1. RuSi (ruthenium monosilicide) [Pm3̄m, cubic], freestanding 0.82-nm-thick (110)-oriented thin film, 4 atomic layers thick, [001] transport direction, T = 300 K: PBEsol on rescaled r2SCAN geometries (remark: not checked against measurements) ballistic electrical conductance per unit width with a rigid -0.2 eV shift of the Fermi level 8.28 G₀/nm, ballistic electrical conductance per unit width with a rigid -0.1 eV shift of the Fermi level 8.55 G₀/nm, ballistic electrical conductance per unit width with a rigid +0.1 eV shift of the Fermi level 8.57 G₀/nm, ballistic electrical conductance per unit width with a rigid +0.2 eV shift of the Fermi level 8.40 G₀/nm
2. gaseous GeF3Br, name: bromotrifluorogermane: ωB97M-V without VV10//ωB97X-D3(BJ) magnitude of the dipole moment 1.83 D
3. bare TiN(100) versus amorphous SiO2 with 4.1 OH per nm², initial uptake of bis(cyclopentadienyl)ruthenium after the inhibitor ethanol (100 Pa; a full layer wherever it stays), precursor at 10 Pa: transition-state theory on r2SCAN+rVV10 (no better than guessing on published processes) (remark: this method missed its lab check on sticking probabilities; first steps on ideal surfaces, not a film's selectivity; one patch of a glass that a learned potential made; the slab has a lower form; this approach missed its lab check on selectivity; uptake on TiN(100) may be too low) log10(rate on TiN(100) / rate on SiO₂) at 150 °C -15.0, log10(rate on TiN(100) / rate on SiO₂) at 250 °C -12.9, log10(rate on TiN(100) / rate on SiO₂) at 350 °C -11.5
4. Pd at the Σ9 (114)[1-10] symmetric tilt grain boundary in bcc Mo, one solute atom per 0.84 nm²: GGA-PBEsol (remark: only its sign in r2SCAN was checked against measurements) effect of solute on work of separation, per solute atom, Rice-Wang (positive = cohesion-enhancing, negative = embrittling), ground-state solute site on either fracture surface -0.80 eV
5. the aqueous reaction H2O + [BF(OH)3]⁻ → HF + [B(OH)4]⁻, undissociated molecules at 1 mol/L in pure water, no explicit solvent: DLPNO-CCSD(T)/CBS//B3LYP-D4 plus ωB97M-V/SMD solvation (remark: ωB97M-V favors borates' fluorination far too much, to judge by measurements; the continuum hydrates HF too weakly) Δ_rG(25 °C) 54.9 kJ/mol
6. beta-silicon nitride, Zn_Si, direction-averaged, q = -2, n_def = 1e20 cm⁻³, carrier-phonon scattering not included: HSE06 (partly with r2SCAN force constants) + T-matrix and Boltzmann transport (remark: the same calculation in r2SCAN missed its lab check on dopants that give free carriers; the defect's scattering is probably a little low; may not be converged in the phonon mesh; this method makes the pure crystal's conductivity far too high) lattice contribution to the thermal conductivity at 200 K 111 W/(m·K), lattice contribution to the thermal conductivity at 400 K 61.6 W/(m·K), lattice contribution to the thermal conductivity at 600 K 44.9 W/(m·K)
7. Au (gold) [Fm3̄m, cubic], freestanding 1.91-nm-thick (111)-oriented thin film, 8 atomic layers thick, [12̄1] transport direction, T = 300 K: r²SCAN (remark: not checked against measurements) ballistic conductance per unit width G/W 20.5 G₀/nm, G_ballistic/A 0.831 ×10¹⁵ S/m², conductance per unit cross section relative to bulk in the ballistic limit 0.961, conductivity ratio σ/σ_bulk assuming equal, constant relaxation times 0.964
8. interstitial H near the interface of SiO2 on the polar faces of 4H-SiC, 4.7 Å into the 4H-SiC from interface 2, the C face, (000-1), of 4H-SiC against SiO2, bonded to 1 C + 1 Si at charge +1, bonded to 3 Si at charge -1: HISS (remark: one site in one model; the same calculation in HSE06 missed its lab check) (+1/-1) charge transition level above the VBM of 4H-SiC 2.13 eV
9. splitting of chemisorbed SiClF into adsorbed SiCl and a fluorine adatom on Si-terminated TaSi₂(101̄2): rev-vdW-DF2 (remark: this method missed its lab check; the surface itself rearranges) activation barrier relative to the adsorbed reactant 0.35 eV
10. low-density a-InGaZnO₄ (ρ = 5.53 g/cm³), O atom (neighbours Ga at 1.85 Å (which has 4 O), Zn at 2.04 Å (5 O), In at 2.10 Å (6 O); 3.09 Å from the defect) at an O vacancy holding one H (charge -1; as H on metal; the missing O was bonded to 2 In, 1 Ga and 1 Zn; nearest metals Zn at 1.6 Å, In at 2.0 Å, In at 2.7 Å, Ga at 3.3 Å and Zn at 3.4 Å): HSE06 ΔSCF on r2SCAN geometries (remark: not checked against measurements; a learned potential made the glass; metals trap two of the electrons, and in HSE06 such forms are almost never as stable as charge +1; includes a lasting rearrangement of the glass; without the cell's charged background, about 0.2 eV higher per unit of positive charge) ΔBE(O 1s) relative to the O mean in the defect-free film -1.07 eV
11. gas-phase reaction AlH2(vinyl) → AlH2 + vinyl: a collision-limit estimate on ωB97M-V//PBE0-D3(BJ) (remark: not checked against measurements) log10 of the upper limit to the high-pressure-limit rate constant (s⁻¹) at 200 °C -24.7, log10 of the upper limit to the high-pressure-limit rate constant (s⁻¹) at 300 °C -17.2, log10 of the upper limit to the high-pressure-limit rate constant (s⁻¹) at 400 °C -12.0
12. α-aluminum oxide [R3̄c, rhombohedral], Sb_Al, charge -3, spin 1/2, about C1 symmetry, nucleus: Sb with 3 O at 2.12 to 2.34 Å, part of the defect and with the most spin: r2SCAN on HSE06 geometries (remark: this charge is never the stable one) electric quadrupole coupling eQV_zz/h of the antimony-121 nucleus 1240 MHz, Voronoi spin population of the atom 0.409 electrons
13. dissociation of adsorbed CH₂NH into adsorbed CHNH and H on the Hf/N-terminated HfN(100) surface: rev-vdW-DF2 (remark: this method missed its lab check; the program warned about an electronic state) activation barrier relative to the adsorbed reactant 0.68 eV, transition-state level on the energy profile, with the gas-phase reactant as zero -1.30 eV
14. a-GaZnO (Ga:Zn = 1:2), Zn atom (neighbours O at 1.89, 1.92, 2.10, 2.23 and 2.31 Å; nearest metal Ga at 2.78 Å; 6.88 Å from the defect) at an O vacancy holding one H (charge 0; as H on metal; the missing O was bonded to 2 Ga and 1 Zn; nearest metals Zn at 1.6 Å, Ga at 1.8 Å, Zn at 3.0 Å, Ga at 3.0 Å and Zn at 3.4 Å): HSE06 on r2SCAN geometries (remark: a learned potential made the glass; this form is never the stable one in HSE06) s contribution to the local spin moment in the PAW sphere -0.002 electrons, p-projected spin density integrated over the atomic PAW sphere -0.001 electrons, on-site d spin population (PAW sphere) 0.001 electrons
15. Sr-site-substituted SrTiO₃ in the perovskite structure (4 Ca per 8 f.u.), one quasi-random cell, (001) film clamped to the lattice of SrRuO3, space group Pm, pseudocubic axes a ≤ b: PBEsol on r2SCAN+rVV10 geometries (remark: this method missed its lab check; for one orientation of the dopants) electronic contribution to the permittivity along a 5.51, ε_∞ along b 5.88, c-axis electronic dielectric constant 6.04
16. F on O's site in amorphous In-Zn oxide (In:Zn = 1:5), charge +1, as a fluoride ion, with F bonded to Zn at 2.10 Å, In at 2.34 Å, Zn at 2.37 Å: r²SCAN (remark: a learned potential made the glass) harmonic frequency of the defect's highest localized mode with the host clamped 256 cm^-1, Bader partial charge on that fluorine -0.81 e